Calculated properties

At the RPBE on r²SCAN geometries level, an Ga atom dissolved interstitially in amorphous NbN (initial guess: largest voids, structure relaxed, mean across sites) (remark: the same calculation in r2SCAN missed its lab check; a learned potential made the glass; other atoms move most in some hops; single hops understate the barrier to diffusion) shows a barrier of the easiest single hop of 1.90 eV.
According to PBEsol on r²SCAN geometries, an Li atom dissolved interstitially in amorphous Ti42Si8N50 (initial guess: largest voids, structure relaxed, mean across sites) (remark: the same calculation in r2SCAN missed its lab check; a learned potential made the glass; the glass settled further at some sites; single hops understate the barrier to diffusion) has a barrier of the easiest single hop of 1.30 eV and a solution energy at the easiest hop's saddle (against bulk Li) of 0.19 eV.
According to DFT-r2SCAN, an Mg atom dissolved interstitially in amorphous Ru70Ta30 (initial guess: largest voids, structure relaxed, mean across sites) (remark: this method missed its lab check; a learned potential made the glass; other atoms move most in some hops; some hops don't start from their lowest state; single hops understate the barrier to diffusion) has a barrier of the easiest single hop of 1.74 eV.
According to PBEsol on r²SCAN geometries, an Ag atom dissolved interstitially in amorphous ZrB2 (initial guess: largest voids, structure relaxed, mean across sites) (remark: the same calculation in r2SCAN missed its lab check; a learned potential made the glass; single hops understate the barrier to diffusion) has a barrier of the easiest single hop of 2.84 eV and a solution energy at the easiest hop's saddle (against bulk Ag) of 3.87 eV.
According to RPBE on r²SCAN geometries, an K atom dissolved interstitially in amorphous Ru37Ta37N26 (initial guess: largest voids, structure relaxed, mean across sites) (remark: the same calculation in r2SCAN missed its lab check; a learned potential made the glass; other atoms move most in some hops; single hops understate the barrier to diffusion) has a barrier of the easiest single hop of 2.17 eV and a solution energy at the easiest hop's saddle (against bulk K) of 5.11 eV.
According to PBEsol on r²SCAN geometries, an extra Bi atom in amorphous W2C (relaxed from the largest voids, mean over sites) (remark: the same calculation in r2SCAN missed its lab check; a learned potential made the glass; other atoms move most in some hops; single hops understate the barrier to diffusion) has a barrier of the easiest single hop of 2.01 eV.
At the DFT-r2SCAN level, an Y atom dissolved interstitially in amorphous Ru50Zr50 (initial guess: largest voids, structure relaxed, mean across sites) (remark: this method missed its lab check; a learned potential made the glass; single hops understate the barrier to diffusion) shows a barrier of the easiest single hop of 1.51 eV.
According to RPBE on r²SCAN geometries, an extra K atom in amorphous W50Si20N30 (relaxed from the largest voids, mean over sites) (remark: the same calculation in r2SCAN missed its lab check; a learned potential made the glass; other atoms move most in some hops; single hops understate the barrier to diffusion) has a barrier of the easiest single hop of 2.33 eV and a solution energy at the easiest hop's saddle (against bulk K) of 5.48 eV.
According to PBEsol on r²SCAN geometries, an Y atom dissolved interstitially in amorphous Cu50Zr50 (initial guess: largest voids, structure relaxed, mean across sites) (remark: the same calculation in r2SCAN missed its lab check; a learned potential made the glass; some hops end in hardly any well; single hops understate the barrier to diffusion) has a barrier of the easiest single hop of 1.54 eV.
At the PBEsol on r²SCAN geometries level, an extra Pt atom in amorphous TiSi (relaxed from the largest voids, mean over sites) (remark: the same calculation in r2SCAN missed its lab check; a learned potential made the glass; single hops understate the barrier to diffusion) shows a barrier of the easiest single hop of 1.42 eV and a solution energy at the easiest hop's saddle (against bulk Pt) of 0.18 eV.
At the DFT-r2SCAN level, an Zr atom dissolved interstitially in amorphous Zr41Si11N48 (initial guess: largest voids, structure relaxed, mean across sites) (remark: this method missed its lab check; a learned potential made the glass; other atoms move most in some hops; some hops don't start from their lowest state; the glass settled further at some sites; single hops understate the barrier to diffusion) shows a barrier of the easiest single hop of 1.31 eV and a solution energy at the easiest hop's saddle (against bulk Zr) of 0.82 eV.
According to DFT-r2SCAN, an V atom dissolved interstitially in amorphous TaC (initial guess: largest voids, structure relaxed, mean across sites) (remark: this method missed its lab check; a learned potential made the glass; the glass settled further at some sites; single hops understate the barrier to diffusion) has a barrier of the easiest single hop of 1.66 eV.